Simulation summary

formula, symmetry, theory, "electrons per atom (filled shells, In 5s)", "band centre from the Fermi level (filled shells, In 5s) [eV]", "electrons per atom (filled shells, In 5p)", "band centre from the Fermi level (filled shells, In 5p) [eV]", "electrons per atom (filled shells, Pb 6s)", "band centre from the Fermi level (filled shells, Pb 6s) [eV]"
FrInPb, P4/nmm, r²SCAN, 1.3, -4.89, 1.8, -3.00, 1.7, -8.22